Simulation summary

hydroxylated ZrO₂ (monoclinic) (1̄11), 4.5 bridging OH/nm^2, reaction O-H* + O-Hf(NMe2)3* → (O)2Hf(NMe2)2* + HNMe2 (later ligand exchange; following O-H* + Hf(NMe2)4 → O-Hf(NMe2)3* + HNMe2; the grafted Hf is bonded to two O of the surface), 1.33 nm² cell
functional: rev-vdW-DF2//r2SCAN+rVV10
remark: not checked against measurements
reaction energy (to the separated products, at the best site found): 0.77 eV

scission of surface-bound CHCCHC into surface-bound CHCCH and a carbon adatom on Ir(111)
functional: RPBE//rev-vdW-DF2
remark: not checked against measurements
reaction energy (each species adsorbed separately): 0.17 eV